monoclinic La3In3Al (C2/m) | r2SCAN meta-GGA | elastic tensor component C11 86.6 GPa | elastic tensor component C12 45.2 GPa | elastic tensor component C13 24.4 GPa | elastic tensor component C22 80.4 GPa | elastic tensor component C23 41.8 GPa | elastic tensor component C33 93.6 GPa
half-Heusler HfIrAs (F-43m) | r2SCAN meta-GGA | elastic tensor component C11 245 GPa | elastic tensor component C12 140 GPa | elastic tensor component C44 76.3 GPa
orthorhombic Sr2MgBiP (Cmc21) | r2SCAN+rVV10 | elastic tensor component C44 24.0 GPa | elastic tensor component C55 30.4 GPa | elastic tensor component C66 25.3 GPa
monoclinic Na6ZnSn2 (C2/m) | r2SCAN meta-GGA | elastic tensor component C11 33.9 GPa | elastic tensor component C12 9.5 GPa | elastic tensor component C13 9.4 GPa | elastic tensor component C22 47.7 GPa | elastic tensor component C23 3.6 GPa | elastic tensor component C33 37.3 GPa
HfGeO4 (I41/a) | r2SCAN meta-GGA | elastic tensor component C16 24.7 GPa
rhombohedral La8SiTe4S3 (R-3m) | r2SCAN+rVV10 | elastic tensor component C11 113 GPa | elastic tensor component C12 34.2 GPa | elastic tensor component C13 52.7 GPa | elastic tensor component C33 103 GPa | elastic tensor component C44 55.3 GPa | elastic tensor component C14 -24.3 GPa
orthorhombic Sc6Cu5Al (Cmmm) | r2SCAN meta-GGA | elastic tensor component C44 42.0 GPa | elastic tensor component C55 63.9 GPa | elastic tensor component C66 32.8 GPa
triclinic Nb(PF6)F4 (P-1) | r2SCAN+rVV10 | elastic tensor component C11 40.1 GPa | elastic tensor component C12 13.8 GPa | elastic tensor component C13 8.6 GPa | elastic tensor component C22 22.3 GPa | elastic tensor component C23 5.1 GPa | elastic tensor component C33 25.3 GPa